DFT results

| Crystal | Space group | Functional | Remark | net magnetization [μ_B/atom] |
|---|---|---|---|---|
| monoclinic Cs2Cd5SnSe8 | C2/c, monoclinic | r²SCAN+rVV10 | - | 0.0 |
| rhombohedral HgIn2Se2 | R-3m, rhombohedral | r²SCAN+rVV10 | - | 0.0 |
| orthorhombic KInAs4 | Fdd2, orthorhombic | r2SCAN meta-GGA | - | 0.0 |
| orthorhombic NaAu2Tl | Cmcm, orthorhombic | r2SCAN meta-GGA | - | 0.0 |
| WTe2 | R-3m | r²SCAN+rVV10 | - | 0.0 |
| hexagonal Pr23Os7Cd4 | P63mc, hexagonal | r2SCAN meta-GGA | 4f moments left out | 0.0 |
| tetragonal BaIr2P2 | I4/mmm, tetragonal | r2SCAN meta-GGA | - | 0.0 |
| Co2AlSi2 | P-3m1 | r2SCAN meta-GGA | - | 0.0 |